Simulation summary

We ran TASK on r2SCAN geometries on β-Ga2O3 (C2/m) with substitutional Br_O at a concentration of 1.6×10²¹ cm⁻³ (2.78% of O sites) (periodic array of neutral dopants, site beside 3 Ga (1 of them tetrahedral), at the undoped r2SCAN lattice, no spin-orbit coupling) (remark: the same calculation in HSE06 missed its lab check; forms that distort the whole host were lower) and found that its rigid-band blue shift of the absorption edge of the undoped host at the same electron density is 1.293 eV, its m*_opt (undoped host, rigid bands, same electron concentration) is 0.492 m_0 and its ħω_p (unscreened, undoped host in the RBA, equal electron density) is 2.11 eV.